DFT results

| crystal | case | method | In(central)–N(leaving) bond length [Å] | imag. freq. (abs. value) [cm⁻¹] | In-F distance (forming bond) [Å] | angle between the forming bond and the leaving-group bond [degrees] |
|---|---|---|---|---|---|---|
| the first transition state in the aqueous cleavage of the In-N bond of In(NH2)2(NH3)-NHIn(NH2)2(NH3) (a cluster model of InN) by HF2⁻ | 3 further explicit waters, etchant at 1 mol/L, a path on which the metal first binds the new group; at this point: In-F forms | B3LYP-D4/C-PCM | 2.187 | 82 | 2.680 | 81 |